When the gallium–zinc complex (Ga_In–Zn_In) in bixbyite In2O3 (charge 0, spin 1/2, on the In site with 6 O at a mean 2.18 Å and the In site with 6 O at a mean 2.19 Å, about C1 symmetry, nucleus: In with 6 O at 2.13 to 2.27 Å, 4.83 Å from the atom with the most spin) is calculated with HSE (remark: a lower, rearranged state exists; the isotropic part lacks core polarization), the smallest-magnitude principal value of the ¹¹⁵In hyperfine tensor is -25.1 MHz, the indium-115 hyperfine tensor eigenvalue with the second-largest absolute value is -28.5 MHz and the principal ¹¹⁵In hyperfine coupling constant of largest magnitude is -28.6 MHz.